Within r2SCAN+D3(BJ), Sr3Zn3Si2Ge in R32, rhombohedral (remark: doubtful: it includes the strain energy of another functional's geometry) is found to have a ΔE_mix vs. P-6m2 SrZnSi and P-6m2 SrZnGe of -0.350 meV atom⁻¹.